Simulation summary

PET-OMat-S (machine-learned potential) predicts that Hf2Ir2Co2InZn [P-4m2, No. 115] has a K0 of 163 GPa.
vdW-DF2 gives PtIn2GeO6 [R3, No. 146] (+2.4% strain applied along the [0001] axis) a ΔE vs. the undeformed cell of 1.674 meV/atom and a uniaxial stress (tension positive) of 1.865 GPa.